Computed values

With DFT (r2SCAN), we obtain for Sc5Rh6In (Immm) an interband imaginary permittivity ε″ at 3 eV of 7.6 and an interband imaginary permittivity ε″ at 5 eV of 14.

Calculations on PtHf<sub>4</sub>N<sub>2</sub> (Cmcm) with DFT (r2SCAN) yield an interband imaginary permittivity ε″ at 3 eV of 10 and an interband imaginary permittivity ε″ at 5 eV of 7.9.

With r²SCAN+rVV10, we obtain for BiY<sub>5</sub>Sb<sub>4</sub> (Immm) an interband imaginary permittivity ε″ at 3 eV of 11 and an interband imaginary permittivity ε″ at 5 eV of 10.

Calculations on L12 Fe3Pt (Pm-3m) with DFT (r2SCAN) yield an interband imaginary permittivity ε″ at 0.5 eV of 60, an interband imaginary permittivity ε″ at 0.75 eV of 62, an interband imaginary permittivity ε″ at 1 eV of 29, an interband imaginary permittivity ε″ at 1.25 eV of 23, an interband imaginary permittivity ε″ at 1.5 eV of 21 and an interband imaginary permittivity ε″ at 2 eV of 20.

Calculations on CeCo4B4-type erbium rhodium boride with DFT (r2SCAN) yield an interband imaginary permittivity ε″ at 3 eV of 16 and an interband imaginary permittivity ε″ at 5 eV of 8.4.

Calculations on LiYPd2P2 (P-3m1) with DFT (r2SCAN) yield an interband imaginary permittivity ε″ at 3 eV of 6.6 and an interband imaginary permittivity ε″ at 5 eV of 8.0.

With DFT (r2SCAN), we obtain for Sc<sub>4</sub>GeAs<sub>2</sub>S (P2/m) an interband imaginary permittivity ε″ at 0.5 eV of 27, an interband imaginary permittivity ε″ at 0.75 eV of 19, an interband imaginary permittivity ε″ at 1 eV of 15, an interband imaginary permittivity ε″ at 1.25 eV of 14, an interband imaginary permittivity ε″ at 1.5 eV of 13 and an interband imaginary permittivity ε″ at 2 eV of 13.

Calculations on PdO2 (P42/mnm) with DFT (r2SCAN) yield an interband imaginary permittivity ε″ at 0.5 eV of 5.9, an interband imaginary permittivity ε″ at 0.75 eV of 2.5, an interband imaginary permittivity ε″ at 1 eV of 2.7, an interband imaginary permittivity ε″ at 1.25 eV of 5.1, an interband imaginary permittivity ε″ at 1.5 eV of 5.5 and an interband imaginary permittivity ε″ at 2 eV of 4.0.

With DFT (r2SCAN), we obtain for PdRhTa<sub>2</sub> (I4/mmm) an interband imaginary permittivity ε″ at 3 eV of 13 and an interband imaginary permittivity ε″ at 5 eV of 12.

With DFT (r2SCAN), we obtain for InZnEr (P6<sub>3</sub>/mmc) an interband imaginary permittivity ε″ at 0.5 eV of 86, an interband imaginary permittivity ε″ at 0.75 eV of 25, an interband imaginary permittivity ε″ at 1 eV of 14, an interband imaginary permittivity ε″ at 1.25 eV of 21, an interband imaginary permittivity ε″ at 1.5 eV of 24 and an interband imaginary permittivity ε″ at 2 eV of 12.

With DFT (r2SCAN), we obtain for Cu<sub>3</sub>Ni<sub>2</sub>Y<sub>2</sub> (C2/m) an interband imaginary permittivity ε″ at 3 eV of 11 and an interband imaginary permittivity ε″ at 5 eV of 5.9.

Calculations on GaCuNiCa<sub>2</sub> (Imm2) with DFT (r2SCAN) yield an interband imaginary permittivity ε″ at 3 eV of 5.9 and an interband imaginary permittivity ε″ at 5 eV of 4.3.